Simulation summary

Formula, Space group, Case, Functional, Remark, Ionization potential (IP) [eV]
ZnHfN2, "P3m1, #156", "(11-20) surface plane, 6.5 Å thick film", HSE12, -, 5.13
hexagonal LaH3O3, -, "(0001) surface plane, 7.6 Å thick film", DFT (PBEsol), -, 5.87
SnTaO3, "C2, #5", "(100) surface plane, 10.3 Å thick film", DFT (PBEsol), -, 5.70
AlTiTaO6, P42nm, "(100) surface, 9.2 Å film", TASK, -, 8.18
monoclinic HfO2, P21/c, "(110) surface, 10.8 Å film", HSE06 hybrid DFT, -, 6.82
BeHg3Te4, "I-42m, #121", "(100) surface plane, 9.4 Å thick film", DFT (PBEsol), -, 5.38
Zn3Se2Te, I-4m2, "(100) surface, 8.2 Å film", DFT-LDA, -, 5.45
SrCa4O5, "C2/m, #12", "(010) surface plane, 6.8 Å thick film", HLE16, -, 4.39
Ca2Cu2AsSb, "P-6m2, #187", "(11-20) surface plane, 8.6 Å thick film", r²SCAN+rVV10, -, 4.05
YSI, Pmmn, "sheet, 1 layer", mTASK, -, 7.26
Sc4GeO8, "C2/m, #12", "(100) surface plane, 10.1 Å thick film", EV93, -, 7.59
BaCaCdAs2, "Cmc21, #36", "(010) surface plane, 8.8 Å thick film", BLYP, -, 2.28
B2NP, Pmn21, "(100) surface, 7.2 Å film", r2SCAN meta-GGA, -, 5.88
WMoS2Se2, -, 2D sheet, r2SCAN meta-GGA, doubtful, 6.10
Pb3Sn2SeTe4, "Imm2, #44", "(100) surface plane, 4.5 Å thick film", r2SCAN meta-GGA, -, 4.61
MgCd2STe2, "Imm2, #44", "(010) surface plane, 19.9 Å thick film", r2SCAN meta-GGA, -, 5.78
Ga3Al2P4Sb, Cm, "(010) surface, 3.9 Å film", DFT-LDA, -, 5.60
Hf3TiS8, "R-3m, #166", "2D sheet, 2L", DFT-LDA, -, 6.36
NiTi2O5, "Cmcm, #63", "(001) surface plane, 4.9 Å thick film", HSE06 hybrid DFT, -, 6.64
MgSbSe2Br, -, "(110) film, about 11 Å thick (on the ordered crystal's own axes)", r2SCAN meta-GGA, -, 6.03
MgGaAs, C2, "(100) surface, 11.1 Å film", r2SCAN meta-GGA, -, 4.40
ScPoBr, Pmmn, "sheet, 1 layer", vdW-DF-cx, -, 4.76
Lu2O2Se (lutetium oxyselenide), "P63/mmc, #194", "(11-20) surface plane, 5.6 Å thick film", HSE06 hybrid DFT, -, 5.63
InGa3PAs3, "R3m, #160", "(11-20) surface plane, 10.1 Å thick film", HSE06 hybrid DFT, -, 5.39